Calculated properties

Formula; Symmetry; System; Functional; Result
InSeBr; C2/m; -; r2SCAN+rVV10; "density-of-states mass of the electrons 0.31 mₑ; electron mass in the lightest direction 0.27 mₑ; electron mass in the heaviest direction 0.40 mₑ; electrons' distance to the next band at their edge 0.34 eV; density-of-states mass of the holes 2.55 mₑ; hole mass in the lightest direction 0.44 mₑ"
orthorhombic Mg2AuAl3; No. 63; -; r²SCAN; formation energy -0.22 eV/atom
rhombohedral Li3MgPdAu3; No. 166; -; r²SCAN; "density 10.16 g/cm³; energy above competing phases 39 meV/atom; states at Fermi level 0.23 per eV per atom"
trigonal hafnium(IV) selenide (HfSe2); No. 164; -; HSE06+D3; net magnetic moment 0.00 μB/atom
tetragonal GeSiS4; No. 82; -; the Wannier-Mott model (on r2SCAN's masses and permittivity); "binding energy of the exciton by the Wannier-Mott model 0.384 eV; radius of the exciton by the Wannier-Mott model 3.6 Å"
tetragonal Cu3BeP2; No. 115; -; r²SCAN; volume 13.0 Å³/atom
tetragonal NiSi3P4; No. 121; -; r²SCAN; "electronic permittivity 16.02; lowest optical vibration 149 cm⁻¹; highest vibration at Γ, with the longitudinal shift 519 cm⁻¹; largest principal refractive index 4.08; mean Born charge of Ni -3.12 e"
rhombohedral Rb2BiReO6; No. 160; -; r2SCAN, of the electrons alone, at long wavelengths; "refractive index 1.746; birefringence 0.114"
MgPt2Be; P4/mmm; -; r²SCAN; "density 13.07 g/cm³; energy above competing phases 14 meV/atom; states at Fermi level 0.21 per eV per atom"
rhombohedral CdAlSbS; No. 160; -; HSE06; computed band gap 1.05 eV
NaZn3ScO5; P3m1; -; HSE06; formation energy -2.10 eV/atom
orthorhombic KBa3SnSb; No. 26; gap: G0W0, wavelength: 1064, thickness: 500; r2SCAN+rVV10 with independent particles and G0W0's gap, at long wavelengths; "long-wave refractive index by independent particles 3.27; long-wave birefringence by independent particles 0.150"